Calculated properties

Task: estimate the r2SCAN result for Ca3O5Si in P63mc.
Answer: net magnetization 0.00 μ_B/atom

Task: estimate the PBEsol result for O9RbY3Zr2 in P21/m.
Answer: B0 126 GPa

Task: estimate the r2SCAN result for HfO4Sn in Pmma.
Answer: G-modulus 103 GPa and modulus of elasticity in tension 266 GPa

Task: estimate the r2SCAN result for NaBa2AlO4 in Cmc21.
Answer: density 4.80 g/cm^3, energy relative to competing phases 47 meV/atom and E_coh 5.26 eV/atom

Task: estimate the r²SCAN+U result for MoO5Pb in C2/c.
Answer: density 5.19 g/cm^3 and energy relative to competing phases 148 meV/atom

Task: estimate the PBEsol result for BeReTi2 in Pmma.
Answer: G-modulus 83 GPa and modulus of elasticity in tension 213 GPa

Q: What does r2SCAN give for Mg2O4Pb in Imma?
A: The net magnetization is 0.00 μ_B/atom.

Task: estimate the r²SCAN+rVV10 result for NaSbSe2 in Fd-3m.
Answer: V/N 25.2 Å^3/atom

Task: estimate the the study of adsorption in HSE06 (starting from r²SCAN's structures) result for Bi2Mo2Ta3 (001) in I4/mmm.
Answer: adsorption energy E_ads of H at the HSE06 level 0.52 eV

Q: What does r2SCAN give for BaBeF3H (210) in Pnma?
A: The surface energy is 0.42 J/m^2.

Task: estimate the the study of a defect in HSE06 (on r²SCAN's structures) result for a substitutional fluorine impurity at the oxygen site (F_O) in O6SrTa2 in P-31m.
Answer: dopant donor level below the CBM (HSE06) 0.97 eV, defect acceptor charge transition level (CTL) relative to EV from the HSE06 hybrid functional 5.11 eV and ionisation energy of the defect's deepest level with respect to the nearer band edge (HSE06) 0.97 eV

Task: estimate the r2SCAN result for Lu2Pd2Pb in P4/mbm.
Answer: B0 97 GPa

Task: estimate the r²SCAN+rVV10 result for BaSnZr in P4/nmm.
Answer: largest site-resolved magnetic moment 0.80 μ_B, saturation magnetic polarisation Js 0.00 T, absolute value of the spin polarization at EF 0.00 % and FM stabilisation energy against the most favourable competing order -7 meV per magnetic atom

Task: estimate the HSE06 result for Ca2Fe2O5 in P-3m1.
Answer: theoretical band gap 3.06 eV

Q: What does r²SCAN+rVV10 give for AgLa3Sb2Te2 in I212121?
A: The density is 6.96 g/cm^3, the energy relative to competing phases is 79 meV/atom and the E_coh is 4.68 eV/atom.

Task: estimate the r2SCAN result for HfN2Zn (01-11) in P3m1.
Answer: surface energy 1.47 J/m^2

Task: estimate the r²SCAN+rVV10 result for B2O6Zn3 in P-1.
Answer: net magnetization 0.00 μ_B/atom

Task: estimate the r2SCAN result for Ga2HoPd in Cmcm.
Answer: G-modulus 56 GPa and modulus of elasticity in tension 144 GPa

Q: What does r2SCAN give for MgPd4 (231) in I4/m?
A: The work function φ is 4.50 eV.

Task: estimate the r2SCAN result for B4Mn3 in Immm.
Answer: net magnetization 1.01 μ_B/atom

Task: estimate the derived from r²SCAN, and from the RPA on the lowest face (on RPBE's orbitals, with r²SCAN's relaxation) result for Cu2NiSi in I-4m2.
Answer: Rice–Thomson ratio μb/γ (b = atomic spacing, γ = RPA surface energy) 7.2

Task: estimate the r²SCAN+rVV10 result for SnGeF4 in P21.
Answer: V/N 16.0 Å^3/atom

Q: What does r2SCAN give for C6NaSn2Ta7 in P-3m1?
A: The G-modulus is 92 GPa and the modulus of elasticity in tension is 235 GPa.

Task: estimate the r2SCAN result for Ba3SnO5 in P4/mmm.
Answer: V/N 17.7 Å^3/atom